DFT-HSE06 run on AmAt3 (R-3, rhombohedral) finished: calculated electronic band gap = 0.00 eV
DFT-HSE06 run on C4H7CdN3O6S (P-1, triclinic) finished: calculated electronic band gap = 4.25 eV
r2SCAN+rVV10 run on Rb2OsBr6 (rubidium osmium bromide) (I4/mmm, tetragonal) finished: calculated electronic band gap = 0.28 eV
DFT-HSE06 run on Y2CS (R3m, rhombohedral) finished: calculated electronic band gap = 1.07 eV
DFT-HSE06 run on CsZn2CrBr8 (cesium zinc chromium bromide) (R-3, rhombohedral) finished: calculated electronic band gap = 2.36 eV
DFT-r2SCAN run on Li3Pa2ZrSe6 (lithium protactinium zirconium selenide) (C2/m, monoclinic) finished: calculated electronic band gap = 0.00 eV
DFT-HSE06 run on RbNaPdAs (rubidium sodium palladium arsenide) (P2_1/m, monoclinic) finished: calculated electronic band gap = 0.00 eV
DFT-HSE06 run on Rb2KVF6 (C2/m) finished: calculated electronic band gap = 3.68 eV
r2SCAN+rVV10 run on C8H8Cl2N4 (P-1) finished: calculated electronic band gap = 3.35 eV
r2SCAN+rVV10 run on ordered Ba0.8Ca0.2Po (R-3m, rhombohedral) finished: calculated electronic band gap = 1.65 eV
DFT-r2SCAN run on intermetallic LiPmPtSn (F-43m, cubic) (remark: 4f levels left out) finished: calculated electronic band gap = 0.85 eV
DFT-HSE06 run on C14H13NOS (P2_1, monoclinic) finished: calculated electronic band gap = 4.25 eV
DFT-r2SCAN run on La2GaGe2 (lanthanum gallium germanide) (C2/m, monoclinic) finished: calculated electronic band gap = 0.00 eV
DFT-HSE06 run on C28H20N6 (P-1, triclinic) finished: calculated electronic band gap = 2.51 eV
DFT-HSE06 run on C10H8F6N8O (Cc, monoclinic) finished: calculated electronic band gap = 4.05 eV
GW (G0W0@r2SCAN) run on SrCa4P8 (strontium calcium phosphide) (C2/m, monoclinic) finished: calculated electronic band gap = 2.16 eV